Computed values

| formula | case | theory | remark | result |
|---|---|---|---|---|
| MoO2Cl* → MoO2* + Cl* on the Si-terminated (10-11) surface of hexagonal MoSi2 | - | rev-vdW-DF2 | this method puts whole depositions too far uphill | reaction energy (each species adsorbed separately) -0.09 eV |
| gaseous Ge2⁻ | doublet, anion of: digermanium | ωB97X-D3(BJ) | - | zero-point energy 0.022 eV; harmonic wavenumber 362 cm-1 |
| amorphous InGaZnO4 of low density (4.75 g/cm³) | O atom (of a hydroxyl; neighbours In at 2.20 Å (which has 4 O), In at 2.25 Å (5 O), In at 2.34 Å (6 O); H at 0.972 Å; 0.97 Å from the defect) at interstitial H (charge +1; as a hydroxyl; nearest metals In at 2.5 Å, In at 2.6 Å, In at 2.7 Å, Zn at 2.9 Å and Ga at 3.2 Å) | HSE06 on r²SCAN geometries | such values missed their lab check; a learned potential made the glass | quadrupole coupling C_Q of ¹⁷O -6.14 MHz; field-gradient asymmetry η 0.54 |
| bare W(110) slab | reaction HfCp(NMe2)3 → C11H22HfN3* + H* (by C-H scission; HfCp(NMe2)3 = (cyclopentadienyl)tris(dimethylamido)hafnium) at a full inhibitor layer of 2,2,6,6-tetramethyl-3,5-heptanedione (enol) (bound by Hthd → C11H19O2* + ½ H2; 1.3 per nm²), less one molecule per cell,, at a gas pressure of 10 Pa, in a 1.48 nm² simulation cell | transition-state theory on r²SCAN+rVV10 | not checked against measurements; with estimated vibrations | log10 of the net rate per site in s⁻¹, ignoring competing reactions (150 °C) 4.1; log10 of the net rate per site in s⁻¹, ignoring competing reactions (250 °C) 4.1; log10 of the net rate per site in s⁻¹, ignoring competing reactions (350 °C) 4.0 |